DFT results

ordered PbSe₀.₇₅Te₀.₂₅ (R-3m) by MS1 (remark: doubtful: it includes the strain energy of another functional's geometry) => formation energy -0.47 eV per atom
Ti₂SSeTe₂ (Imm2) by DFT (PBEsol) => formation energy -0.85 eV per atom
δ-AuSn (P63/mmc) by optB86b-vdW => formation energy -0.18 eV per atom; vs observed: formation enthalpy = -31 kJ/mol (nickel arsenide structure)
YAsO₂F₂ (P-4m2) by DFT (r2SCAN) => formation energy -2.69 eV per atom
Cu₂RhTi (P4/mmm) by SCAN => formation energy -0.35 eV per atom
AlLa₃S (Pm-3m) by optB88-vdW => formation energy -0.86 eV per atom
ZnO (P63/m) by hybrid DFT (HSE06) (remark: doubtful: it includes the strain energy of another functional's geometry) => formation energy -1.47 eV per atom; vs observed: ZnO (zincite, P63mc): formation enthalpy = -83.7 kcal/mol (298 K)
Al₄Sc₅La (P4/mmm) by DFT (r2SCAN) => formation energy -0.38 eV per atom
MgCd4Hg3S8 (P3m1) by N12 => formation energy -0.46 eV per atom
HgMg₂O₃ (Pmmm) by hybrid DFT (HSE06) (remark: doubtful: it includes the strain energy of another functional's geometry) => formation energy -1.75 eV per atom
NaRb₅SOTe (P4mm) by TM => formation energy -1.00 eV per atom
TiNbZr₂Si₄ (Pm) by MACE-MPA-0 (machine-learned potential) => formation energy -0.80 eV per atom
PtLaAg (P4/nmm) by MS-PBEl (remark: doubtful: it includes the strain energy of another functional's geometry) => formation energy -0.77 eV per atom
Al₂Cu₂SeS₃ (C2) by SOGGA => formation energy -0.72 eV per atom
SnHf₂GeO₈ (C222) by DFT (PBEsol) => formation energy -2.55 eV per atom
Tl2TeCl2Br4 (I4/m) by DFT (PBEsol) => formation energy -0.76 eV per atom
InCuPtMg (F-43m) by PET-OMAD-S (machine-learned potential) => formation energy -0.40 eV per atom
Na₆S₂Se (I4/mmm) by DFT (PBEsol) => formation energy -1.06 eV per atom
Cs3NaS (Pm-3m) by hybrid DFT (HSE06) => formation energy -0.59 eV per atom
AlGaCu₄TiSc (P4/mmm) by PET-OMAD-S (machine-learned potential) => formation energy -0.37 eV per atom
Zn₃Hg₂MgO₆ (P3m1) by r²SCAN+D3(BJ)-ATM => formation energy -1.34 eV per atom
Sr2ScAlO6 (Fm-3m) by DFT (PBEsol) => formation energy -2.79 eV per atom
InSc₂Mg (Fm-3m) by r²SCAN-L => formation energy -0.32 eV per atom
AsNbO4 (Cmc21) by DFT (r2SCAN) => formation energy -2.11 eV per atom
Li₃As (Fm-3m) by PET-OMAD-S (machine-learned potential) => formation energy -0.70 eV per atom; vs observed: Li3As (P63/mmc): formation enthalpy = -0.881 eV/atom
InZnAgLi (F-43m) by DFT (r2SCAN) => formation energy -0.16 eV per atom
In₂Cu₄TiSc (P4/mmm) by AM05 => formation energy -0.25 eV per atom
Al₄Cu₂CoIr (Cmm2) by PET-OMat-S (machine-learned potential) => formation energy -0.52 eV per atom
CaAlSi (Imma) by hybrid DFT (HSE06) => formation energy -0.31 eV per atom
Ga₃Ti₄ (P6/mmm) by SCAN+rVV10 => formation energy -0.55 eV per atom
SnMgO₃ (R-3c) by RPA@r²SCAN (remark: doubtful: it includes the strain energy of another functional's geometry) => formation energy -2.28 eV per atom
V2Al3 (C2/m) by PET-OMAD-S (machine-learned potential) => formation energy -0.22 eV per atom